{"formula": "Pb4STe3", "sg": "R-3m", "case": "R3m order with 12% unlike pairs", "xc": "r2SCAN", "density ρ [g cm⁻³]": 7.907, "average nearest-neighbour interatomic distance [Å]": 3.183, "length of lattice vector a [Å]": 4.522, "unit-cell edge length c [Å]": 88.47}
{"formula": "Cu₂O₄P₂Te₂Y", "sg": "I4/mmm", "xc": "SevenNet-l3i5 (machine-learned potential)", "remark": "doubtful: it includes the strain energy of another functional's geometry", "formation energy per atom [eV per atom]": -1.06}